Compound	Symmetry	Functional	RPA cohesive energy [eV/atom]	ΔEf^RPA [eV/atom]
TlScS2	P63/mmc	the RPA on formation and cohesion (on r²SCAN's orbitals)	4.50	-1.59